DFT results

## Ca2MnPtSi2O10 (P2/c)
r²SCAN results
total magnetic moment per atom: 0.00 μB/atom

## Pb7Al16CrSe16S16 (P2)
HSEsol results
theoretical E_g: 2.64 eV

## Cs4Zn3As2S2 (Cccm), start: r²SCAN
GW (G₀W₀@r2SCAN) results
theoretical E_g: 2.70 eV

## HfZrFe2Ru2Si2 (P-4m2)
DD-r2SCANH with spin-orbit coupling results
theoretical E_g: 0.86 eV

## ScZr4Ir2Cu3Sn5 (C2)
r²SCAN results
formation energy: -0.68 eV/atom

## TaMo3PdHg (P2/m)
r²SCAN results
mean atomic volume: 16.6 Å³ per atom

## CoAsTe (P213)
r2SCAN+rVV10 results
mass density: 8.18 g/cm3
signed distance to the hull of all other phases (positive above): 30 meV/atom
cohesive energy (E_coh): 3.74 eV/atom

## ThCr2Si2-type SmNi2As2
r²SCAN results
mean atomic volume: 16.3 Å³ per atom